{"compound": "BiMnSn2Se5", "space_group": "Cmc2_1, No. 36", "system": "119Sn Mössbauer spectrum", "method": "r²SCAN+rVV10", "mean IS (vs. CaSnO3 or SnO2) [mm/s]": 3.25}
{"compound": "SrNiAl9", "space_group": "P63/mmc", "method": "DFT (r2SCAN)", "electronic DOS at the Fermi energy [per eV per atom]": 0.28}